Computed values

sX-LDA gives CaF2 (Pnnm) (remark: doubtful: it includes the strain energy of another functional's geometry) a ΔE vs. fluorite phase of 106.5 meV/atom.